DFT results

Formula & Space group & Case & Theory & Remark & First (lowest) phonon-scattering resonance frequency, from phase shifts, whether sharp or broad [THz] \\
\hline
GaInZnO₄ & R3m, #160 & substitutional beryllium impurity at the gallium site, modeled as ordered, charge state q = -1 & HSE06 (partly with r²SCAN force constants) + T-matrix & not checked against measurements; the defect's scattering is probably a little low; a charged defect's resonance can depend on the cell's size; the real, disordered material conducts heat much less well & 2.5 \\